Ge7Si3 in Imm2 by r²SCAN (remark: doubtful: it includes the strain energy of another functional's geometry) => E_form 0.01 eV atom⁻¹
Ga2Se2Te in R3m by PBE+D3(BJ) => E_form -0.34 eV atom⁻¹
monoclinic Hf₂TiVO₈ in #8 by r²SCAN => E_form -3.40 eV atom⁻¹
orthorhombic NaV₃NbO₉ in #31 by PBE+U => E_form -2.58 eV atom⁻¹
Hf2W2NbN5 in Cm by LDA => E_form -1.54 eV atom⁻¹
PbZrTe3 in P63/mmc by PET-OMat-S (machine-learned potential) => E_form -0.39 eV atom⁻¹
MoSSe in P-3m1 by LDA => E_form -0.99 eV atom⁻¹
wolframite-type ScTaO4 in P2/c by PBE => E_form -3.19 eV atom⁻¹
trigonal MoNb₂CN₂ in #156 by PBEsol => E_form -0.75 eV atom⁻¹
hexagonal Ti₅Sn₃ in #193 by PW91 => E_form -0.32 eV atom⁻¹
tetragonal NbRhCo₂ in #123 by PET-OMat-S (machine-learned potential) => E_form -0.26 eV atom⁻¹
Ba3GaPO7 in P63mc by PBE => E_form -2.60 eV atom⁻¹
tetragonal Fe₂Co₂PtAu₃ in #99 by PBE => E_form 0.03 eV atom⁻¹
tetragonal SrCaTi₂O₆ in #123 by r²SCAN (remark: doubtful: it includes the strain energy of another functional's geometry) => E_form -3.44 eV atom⁻¹
rhombohedral LaAl₃O₆ in #146 by PBE+D3 (remark: doubtful: it includes the strain energy of another functional's geometry) => E_form -3.12 eV atom⁻¹
hexagonal NdAuSn in #186 by r2SCAN+D3(BJ) (remark: doubtful: it includes the strain energy of another functional's geometry) => E_form -0.87 eV atom⁻¹
monoclinic Pt₂SSe₃ in #10 by SevenNet-l3i5 (machine-learned potential) (remark: doubtful: it includes the strain energy of another functional's geometry) => E_form -0.36 eV atom⁻¹
MoSi2-type Au₂Al by PET-OMat-S (machine-learned potential) => E_form -0.32 eV atom⁻¹ [experiment: Au2Al (γ): formation enthalpy = -104.7 kJ/mol]
tetragonal LaRu₂Si₂ in #139 by WC (remark: doubtful: it includes the strain energy of another functional's geometry) => E_form -0.86 eV atom⁻¹
monoclinic Ag₄GeCS₆ in #8 by PET-MAD-S 1.6 (machine-learned potential) => E_form -0.08 eV atom⁻¹
TaVSi in Pnma by PBE => E_form -0.62 eV atom⁻¹
LaScAl2O6 in R32 by r²SCAN (remark: doubtful: it includes the strain energy of another functional's geometry) => E_form -3.55 eV atom⁻¹
HfZrO4 in R-3m by r²SCAN (remark: doubtful: it includes the strain energy of another functional's geometry) => E_form -3.79 eV atom⁻¹
trigonal SrCd₂Sb₂ in #164 by r²SCAN => E_form -0.65 eV atom⁻¹